dangling bond on a Si atom with two Si-Ge bonds and one Si-O bond near the interface of a HfO2/SiO2 gate stack on Si0.75Ge0.25(001) pseudomorphically strained to Si, 0.4 Å into the Si0.75Ge0.25 from interface 4, the lower (001) face of Si0.75Ge0.25 against SiO2, total charge 0, reaction: Si-H + HF → Si-F + H2 by hybrid DFT (HSE06) (remark: one path at one site in one model; an end point may not be fully relaxed; not checked against measurements) → transition-state energy ETS referenced to the isolated neutral passivated dangling bond and HF(g) 1.30 eV, ΔE of reaction, isolated reactants to isolated products -1.17 eV
gallium dangling bond back-bonded to three nitrogen atoms near the interface of SiO2 on polar GaN faces, 0.7 Å into the GaN from interface 1, the Ga face, (0001), of GaN against SiO2, total charge 0, reaction: Ga-H + HF → Ga-F + H2 by HISS (remark: one path at one site in one model; the H2 is bound to the site; an end point may not be fully relaxed; more than one step, with one saddle converged; not checked against measurements) → transition-state energy ETS referenced to the isolated neutral passivated dangling bond and HF(g) 0.24 eV
As dangling bond with one As, one Ga and one In back-bond near the Al2O3/As-terminated In0.5Ga0.5As(001) interface, 1.3 Å into the In0.5Ga0.5As from interface 1, the upper As-terminated (001) face of In0.5Ga0.5As against Al2O3, total charge 0, reaction: As-H + HF → As-F + H2 by RPBE (remark: one path at one site in one model; an end point may not be fully relaxed; more than one step, with one saddle converged; not checked against measurements) → transition-state energy ETS referenced to the isolated neutral passivated dangling bond and HF(g) 1.57 eV
SiO2 on pseudomorphic Si0.75Ge0.25(001) with the in-plane lattice constant of Si, Si dangling bond (backed by two Si and one Ge, a model of the Pb1 centre) near the interface, 1.0 Å into the Si0.75Ge0.25 from interface 1, total charge 0, reaction: Si-H + HF → Si-F + H2 by hybrid DFT (HSE06) (remark: one path at one site in one model; not checked against measurements) → transition-state energy ETS referenced to the isolated neutral passivated dangling bond and HF(g) 1.71 eV, ΔE of reaction, isolated reactants to isolated products -0.62 eV
threefold-coordinated Si atom bonded to two N and one O, close to the Si4O5N2/Si(001) interface, 4.1 Å into the amorphous Si4O5N2 from interface 1, total charge 0, reaction: Si-H + HF → Si-F + H2 by RPBE (remark: one path at one site in one model; an end point may not be fully relaxed; more than one step, with one saddle converged; not checked against measurements) → transition-state energy ETS referenced to the isolated neutral passivated dangling bond and HF(g) 1.18 eV